TaCo4Ir in F-43m by r2SCAN with spin–orbit coupling -> orbital magnetic moment of tantalum with spins along the a axis -0.006 Bohr magnetons, orbital magnetic moment of cobalt with spins along the a axis 0.064 Bohr magnetons, orbital magnetic moment of iridium with spins along the a axis 0.081 Bohr magnetons
K2LiBaBr5 in Cmc21 by r2SCAN+rVV10 -> mean Bader atomic volume of potassium 21.8 Å3, mean Bader atomic volume of lithium 3.8 Å3, mean Bader atomic volume of barium 27.1 Å3, mean Bader atomic volume of bromine 40.8 Å3